monoclinic HfO2 in P21/c, C on O's site next to W on Hf's site, charge +1, spin 1/2, on the O site with 4 Hf at a mean 2.20 Å, about C1 symmetry, nucleus: C with 1 W at 1.91 Å and 3 Hf at 2.33 to 2.44 Å, part of the defect and with the most spin by HSE06 (remark: this charge is never the stable one) => ¹³C hyperfine A-tensor eigenvalue closest to zero -12.9 MHz, intermediate-magnitude principal value of the ¹³C hyperfine tensor -22.0 MHz, ¹³C hyperfine principal value Azz (largest in magnitude) 150 MHz, core spin-polarisation contribution to the ¹³C Fermi contact term -70.6 MHz
bixbyite Y₂O₃, pair made of a nitrogen-on-oxygen substitution and a calcium-on-yttrium substitution, most favourable atomic arrangement for each defect charge by HSE06 (remark: the supercell may bias an open shell's anisotropy; not checked against measurements) => minimum dE_f/dε over defect orientations for biaxial tensile strain in the (001) plane, q = +1, EF at the VBM -103 meV/%, maximum dE_f/dε over defect orientations for biaxial tensile strain in the (001) plane, q = +1, EF at the VBM 68 meV/%, minimum ∂E_form/∂ε over orientations, uniaxial tension along [110] with lateral relaxation, charge state +1, Fermi level at Ev -50 meV/%, upper limit over orientations of the formation energy vs. tensile strain slope, uniaxial stress along [110], charge +1, Fermi energy at the valence band edge 69 meV/%
tetragonal NbAl₃ in #139, nickel-on-niobium substitution, element-rich limits at μi = μi(pure element) or where a vacancy formation energy reaches zero, other compounds neglected by optB86b-vdW on r2SCAN geometries (remark: not checked against measurements) => solution energy of Ni under Nb-rich conditions, relative to bulk Ni 1.31 eV, solution energy of Ni under Al-rich conditions, relative to bulk Ni -0.37 eV
Os/W₂N(001) (single adatom, clean surface, tetragonal β-Mo₂N structure type) by rev-vdW-DF2 (remark: the same calculation in r2SCAN+rVV10 missed its lab check on barriers; the adatom is metastable, as it's lower once it enters or rearranges the surface; the surface is metastable, as it has a lower form) => activation energy for adatom hopping along the easiest direction 1.444 eV
second intermediate in the aqueous cleavage of the Si-N bond of Si(NH2)2(OH)-N(SiH3)2 (a cluster model of silicon nitride) by HF2⁻ with NH4⁺, 3 further explicit waters, etchant at 1 mol/L, its parts already together, associative path; at this point: adduct by ωB97M-V/SMD//B3LYP-D4 => Wiberg bond index of the Si–N bond to the leaving group 0.69, charge of the central Si in Knizia's intrinsic atomic orbital scheme 1.83 e, leaving N atom charge (IAO) -1.34 e, Wiberg bond order of the new Si–F bond 0.58
aqueous cleavage of the Si-H bond of Si(OH)-H on an edge of a ten-atom cage cut from silicon and capped with H, as on a (100) face (a cluster model of silicon) by acid hydrolysis with H3O⁺, direct reaction in 1 M etchant without forming an adduct, 3 extra explicit solvent waters by ωB97M-V/C-PCM//B3LYP-D4 (remark: this method missed its lab check; probably too high, as the hydronium must stay beside the bond) => Δ‡G at 25 °C (greatest increase from the reactants or any preceding local minimum) 131.5 kJ mol⁻¹, log10 of the per-bond transition state theory rate in s⁻¹ at 25 °C in 1 M etchant -10.2
all-amorphous Al₂O₃-on-SiO₂ stack, O atom (bonded to 2 Al at 1.71 to 1.76 Å with an angle of 128°; 3.6 Å from the defect's centre; 3.6 Å into the amorphous Al2O3 from the other interface) at an O vacancy (charge -2; 4.4 Å into the amorphous Al2O3 from the interface) in a stack by PBEsol ΔSCF on HSE06 geometries (remark: atoms' shifts narrowly missed their lab check; one small model of the interface; includes a wider rearrangement of the stack) => O 1s CLS vs. the same atom with the defect absent -2.35 eV, initial-state term of ΔEB(O 1s) relative to the same atom in the defect-free model -2.25 eV, final-state (screening) contribution to the O 1s binding energy shift relative to the same atom in the defect-free structure -0.10 eV
complex between the products Si(NH₂)₂(OCH₃)₂ and CH₃OH of the gas-phase Si(NH₂)(OCH₃)₃ + NH₃ protolysis, in the singlet electronic state by ωB97X-D3(BJ) => distance between the Si and O atoms whose bond is broken in the reaction 3.41 Å, Mayer bond index of the Si-O bond that the reaction cleaves 0.04, distance between the H and N atoms whose bond is broken in the reaction 2.05 Å, Mayer bond index of the H-N bond that the reaction cleaves 0.06, Si–N distance (bond formed in the reaction) 1.72 Å, Si-N MBO (bond formed on reaction) 1.16
a Ga vacancy near the interface of Si3N4 on the polar faces of Al0.25Ga0.75N, 3.2 Å into the Al0.25Ga0.75N from interface 1, the metal face, (0001), of Al0.25Ga0.75N against Si3N4, at a site bonded to 4 N by HSE06 (remark: one site in one model; shallow levels aren't counted; the defect moves or rebonds away from this site) => most stable defect charge state with the Fermi energy at the valence-band maximum of Al₀.₂₅Ga₀.₇₅N 4 e, equilibrium charge state with EF at the conduction band edge of Al₀.₂₅Ga₀.₇₅N -3 e
monoclinic ZrO₂, cadmium-on-zirconium substitution, charge -1, spin 1/2, about C1 symmetry, nucleus: O with 3 Zr at 2.08 to 2.17 Å and 1 O at 2.39 Å, 2.39 Å from the atom with the most spin by HSE06 (remark: this charge is never the stable one) => a_iso(¹⁷O) -33.6 MHz, anisotropic ¹⁷O hyperfine coupling constant b (A∥ = a + 2b) -30.9 MHz, electric quadrupole interaction constant eQV_zz/h of O-17 -2.57 MHz, quadrupolar asymmetry parameter ηQ 0.40, atomic spin population (Voronoi partitioning) 0.185 electrons, l = 0 projected spin population in the atom's PAW sphere 0.005 electrons
hydroxylated hexagonal La₂O₃(0001) surface with 10.0 OH/nm², band of the bend of OH bonded to Hf and two La (the 3rd highest in wavenumber of 4 such; one mode per cell) at the reacting site before the step O-HfCl3* + H2O → O-HfCl2(OH)* + HCl (earlier: HfCl4 binds at O-H and loses Cl as HCl), in-plane cell area of 1.2 nm² by r2SCAN+rVV10 (remark: such values missed their lab check in r2SCAN+rVV10; one of several forms of this termination; less sure, as it couples to atoms that were held) => ν̃_harm 724 cm-1, harmonic frequency ω of the deuterated analog (D for H) 531 cm-1
clean anatase TiO₂(101), Si atom (bonded to H and 3 Cl) of intact adsorbed SiHCl3, at a coverage of 0.86/nm² by PBEsol ΔSCF on r2SCAN+rVV10 geometries (remark: not checked against measurements; at best metastable, as a reacted form is lower) => ΔBE(Si 2p3/2) vs. Si bonded to H and 3 Cl in SiHCl₃(g) -0.69 eV
amorphous indium-gallium oxide (1:2 In:Ga), In atom (bonded to 6 O; 2.88 Å from the defect) at interstitial H (charge +1; as a hydroxyl; nearest metals Ga at 2.3 Å, In at 2.4 Å, In at 2.6 Å, Ga at 2.7 Å and In at 2.9 Å) by r2SCAN (remark: such values missed their lab check, which had only other elements; a learned potential made the glass) => ¹¹⁵In quadrupolar coupling constant C_Q -102 MHz, ηQ 0.20
α-cristobalite SiO₂(101) slab with single (Q3) silanols at a coverage of 4.9 nm⁻², C atom (in C2CoNO3; bonded to O and Co; one of 2 alike) of the adsorbed product of the step Co(CO)3(NO) → Co(CO)2(NO)* + CO, at a coverage of 0.61/nm² by r2SCAN ΔSCF on r2SCAN+rVV10 geometries (remark: not checked against measurements; the product may have lower forms) => C 1s core-electron binding energy shift (ΔCEBE) relative to the C with bonded neighbours O and Co in Co(CO)₃(NO) vapour -1.10 eV, initial-state C 1s core-level shift vs. C bonded to O and Co in gas-phase Co(CO)₃(NO) -0.46 eV, final-state (screening) part of the C 1s shift relative to C bonded to O and Co in gaseous Co(CO)₃(NO) -0.64 eV
clean α-Al₂O₃(11̄02) surface, etch step *AlBr + HBr(g) → *AlBr-Br + H (on 1 O), where Br is shared with Al (HBr splitting its H-Br bond; once the site has reacted with 1 HBr), simulation cell of 1.22 nm² by RPBE//r2SCAN+rVV10 (remark: not checked against measurements) => initial-state adsorption energy Ead (negative for binding) -0.14 eV, ΔE_rxn from isolated reactants to product -0.60 eV
near-surface diffusion of O deeper into Al/Co-terminated CoAl(110), 10.3 oxygen adatoms per square nanometer (7 per cell), all left on the surface but the most weakly bound, which moves from its best buried site no deeper than 2.15 Å to its best site 2.15 to 4.3 Å deep by rev-vdW-DF2 (remark: not checked against measurements; metastable, as a structure with another adatom moved lies lower; not the effective barrier, as the route passes a lower minimum that would trap the atom) => energy of the saddle point relative to the starting site, without zero-point energy 1.33 eV
O interstitial near the amorphous HfO₂/amorphous In₂O₃ interface, d = 6.8 Å from interface 1 (a-In₂O₃ side), In_1O_2 neighbour shell at q = +2, In_4 at q = -2, EF = EV of a-In₂O₃, O₂ molecule reservoir by r2SCAN (remark: one site in one model; the defect moves or rebonds away from this site; not checked against measurements) => formation energy, charge state +1 0.26 eV, formation energy, charge state 0 0.73 eV
hexagonal GaN, pair made of a nitrogen-site vacancy and an indium-on-gallium substitution, charge +3, atom: Ga with 3 N at 1.87 to 1.88 Å, 2.3 Å from the defect by r2SCAN => ground-state partial charge on gallium from Bader analysis 1.47 e, defect-induced change in the Bader charge on gallium -0.14 e
rutile GeO₂, copper-on-germanium substitution, charge +1, spin 2, about C2v symmetry, nucleus: O with 3 Ge at 1.89 to 1.90 Å, 3.43 Å from the atom with the most spin, mean of 4 alike by HSE06 => ¹⁷O A-tensor eigenvalue of smallest magnitude 0.59 MHz, ¹⁷O HFC principal value Aii (second largest in magnitude) 0.83 MHz, largest-magnitude principal value of the ¹⁷O hyperfine tensor -3.54 MHz, core contribution to the ¹⁷O Fermi contact term 1.11 MHz
SrO in Fm-3m, cleavage on the (110) plane, cut between atomic planes 1.82 Å apart, with Sr and O outermost on both sides by HSE06 on r2SCAN geometries (remark: not checked against measurements) => relaxed W_sep (1×1 cell, total for the two surfaces) 2.51 J/m2
GaN(11̄00)–SiO₂ interface structure, N atom (bonded to 1 Si at 1.76 Å and 3 Ga at 1.93 to 2.00 Å; 2.0 Å from the defect's centre; 0.9 Å into the GaN from the interface) at a Ga dangling bond (backed by three N) (charge 0; spin moment 1 μB; 0.7 Å into the GaN from the interface) in a stack by r2SCAN ΔSCF on HSE06 geometries (remark: atoms' shifts narrowly missed their lab check; one small model of the interface; the mean of any spin-split line) => N 1s CLS vs. the same atom with the defect absent -0.05 eV
cubic HfC in #225, diffusion of interstitial gold by r2SCAN => Bader charge of Au in the lowest-energy configuration -1.04 e, local magnetic moment on Au in the most stable configuration 0 μB, ΔV_rel (ground state) 28.7 Å^3, closest Au-Hf contact in the lowest-energy structure 2.56 Å, closest Au-C contact in the lowest-energy structure 2.60 Å
ZrB₂/o-Hf₀.₅Zr₀.₅O₂/ZrB₂ stack in short circuit ((001)-oriented Pca2_1 film, Zr-terminated (0001) electrodes), 8 cation planes thick, ordered alloy, AlB2-type ZrB2 strained to fit the film, abrupt single-domain model, polarization counted from cubic fluorite, polarized from bottom to top, with one O moved from the film's outermost layer into the electrode at the top interface, one per 79 Å², neutral cell, planes counted from the interface that the polarization points away from by r2SCAN+rVV10 (remark: not checked against measurements; the moved atom left the layer that it was put in; the film became distorted at an interface) => local band energy relative to EF in cation plane 1, with the defect minus without 0.02 eV, local band energy relative to EF in cation plane 2, with the defect minus without 0.04 eV, local band energy relative to EF in cation plane 3, with the defect minus without 0.05 eV, local band energy relative to EF in cation plane 4, with the defect minus without 0.06 eV, local band energy relative to EF in cation plane 5, with the defect minus without 0.07 eV, local band energy relative to EF in cation plane 6, with the defect minus without 0.06 eV
fluorite CaF₂, pair made of an oxygen-on-fluorine substitution and a sodium-on-calcium substitution, charge +2, Cs symmetry, local vibrational mode: the 2nd highest of 2 by PBEsol at r2SCAN's lattice (remark: the structure may be metastable in r2SCAN; the structure changed as it relaxed) => ω_harm (72-site cell, 1 k-point) 556 cm-1
cubic Si in #227, perfect 60° dislocation with an interstitial Co at its core,, Burgers vector 1/2⟨110⟩, line along ⟨110⟩, glide plane (111), core structure: glide set, with a 5/7 ring and its core atoms paired along the line, one defect per 15.4 Å of line by dielectric-dependent r2SCAN hybrid on r2SCAN geometries (remark: the same calculation in r2SCAN missed its lab check) => defect–dislocation interaction energy at defect charge q = +1, with attraction counted as positive 0.26 eV
cubic MgZn₇Se₈ in #216, silicon-on-selenium substitution, ordered alloy, 16e site, 4 Zn neighbours at a mean 2.47 Å by DD-RSH-CAM => trap level Et − Ev (-1/-2) 2.51 eV, trap depth Ec − Et (-1/-2) 0.69 eV
vapor-phase ligand metathesis of NbHF₄ with AlH₃ giving NbH₂F₃ and AlH₂F by collision-limit rate theory on PBE0-D3(BJ)//ωB97X-D3(BJ) (remark: not checked against measurements; no saddle was found, and the real rate may be far lower; the pair may be trapped as a complex) => decadic logarithm of an upper limit on the reaction rate constant in cm³ per molecule per second at 100 °C in the high-pressure limit -9.4, decadic logarithm of an upper limit on the reaction rate constant in cm³ per molecule per second at 200 °C in the high-pressure limit -9.3, decadic logarithm of an upper limit on the reaction rate constant in cm³ per molecule per second at 300 °C in the high-pressure limit -9.3, decadic logarithm of an upper limit on the reaction rate constant in cm³ per molecule per second at 400 °C in the high-pressure limit -9.2
polar orthorhombic (Pca21) Hf₀.₅Zr₀.₅O₂ with Se on 1.56% of the anion sites, no applied stress, one SQS realization with cell contents Hf₁₆Zr₁₆O₆₃Se by r2SCAN+rVV10 => mean net Bader charge of Hf 2.72 e, mean net Bader charge of Zr 2.68 e, mean net Bader charge of O -1.35 e, mean net Bader charge of Se -1.03 e
AlN in F-43m, (111) surface, 20.2 Å slab, with a stepped cut in a cell of 6.18 × 6.18 Å at 60°, on one of the slab's two faces, for the Al atom 0.15 Å below the outermost atom by r2SCAN (remark: may depend on the slab's thickness) => Bader effective charge Q 2.37 e, minimum Al-N distance 1.794 Å
amorphous In-Zn oxide (In:Zn = 1:2), O atom (bonded to 2 In and 2 Zn; 3.77 Å from the defect) at interstitial H (charge +1; as a hydroxyl; nearest metals Zn at 2.4 Å, Zn at 2.5 Å, Zn at 2.6 Å, In at 2.7 Å and Zn at 3.0 Å) by r2SCAN (remark: not checked against measurements; a learned potential made the glass; without the cell's charged background, about 0.2 eV higher per unit of positive charge; with the core hole its sign may differ) => ΔEB(O 1s, initial state) with respect to the pristine-film O average 0.36 eV, O 1s binding energy shift in the initial-state approximation, relative to the same atom without the defect 0.03 eV
bulk solid SnF₄ in I4/mmm, etch reaction SnF4(s) + NMe3(g) → SnF4(NMe3)(g) by rev-vdW-DF2//r2SCAN+rVV10 (remark: only r2SCAN+rVV10 has a lab check's verdict) => energy change of the overall reaction per etched atom 0.04 eV
the aqueous cleavage of the In-O bond of In(OH)2(H2O)-OGa(OH)2(H2O) (a cluster model of an oxide of In, Ga, Zn or Sn, such as IGZO or ITO) by H3PO4, 3 further explicit waters, etchant at 1 mol/L, a path on which the metal first binds the new group by B3LYP-D4/C-PCM (remark: this method missed its lab check; the metal has fewer neighbors than in many solids, so may react far more easily than its film; the metal may hold too few waters; ωB97M-V's barriers on metals are below measured ones; forms with a further bridge, which can be much lower, were left out) => rise in G at 25 °C evaluated between the same two points as the ωB97M-V barrier 51.9 kJ mol⁻¹